With rev-vdW-DF2, we obtain for the band of the bend of OH bonded to Hf (one mode per cell) at the reacting site before the step Hf-O-H* + SiMe3(NMe2) → Hf-O-SiMe3* + HNMe2 (earlier: HfCl4 binds at O-H and loses Cl as HCl, then H2O replaces the grafted group's Cl with OH, releasing HCl (three times)) on SiO₂(101) (α-cristobalite, 4.9 single silanols/nm²) (1.6 nm² cell) (remark: such values missed their lab check in r2SCAN+rVV10; less sure, as it couples to atoms that were held) a harmonic wavenumber of 737 cm-1.